Simulation summary

[DFT (LDA)] AuCu₄Ag₂In₂ (C2/m): N(E) within ~0.4 eV of E_F = 0.270 states/eV per atom
[DFT-r2SCAN] CaBi(110) (P4/mmm), t_film = 10.5 Å: E_surf = 0.4 J/m2
[HSE06+D3] InSe₂ (C2/m), 2D sheet, N = 2 layers: EA = 4.9 eV
[BEEF-vdW] Ni₂CuGe₄(0001) (R3̄m), t_film = 16.2 Å: vacuum work function = 4.6 eV